Calculated properties

InGaZnO4 in the amorphous phase, O atom (bonded to 1 In, 1 Ga and 2 Zn; 3.84 Å from the defect) at interstitial H (charge -1; as a hydroxyl; nearest metals Zn at 2.3 Å, Ga at 2.5 Å, Zn at 2.8 Å, Ga at 2.9 Å and Ga at 3.2 Å); r2SCAN (remark: not checked against measurements; a learned potential made the glass; it may ionize in a larger cell; metals trap two of the electrons, and in HSE06 such forms are almost never as stable as charge +1; includes a lasting rearrangement of the glass; without the cell's charged background, about 0.2 eV higher per unit of positive charge; with the core hole its sign may differ); initial-state O 1s binding-energy shift (relative to its element's mean in the defect-free film): 0.46 eV; initial-state O 1s binding-energy shift (relative to the same atom without the defect): -0.09 eV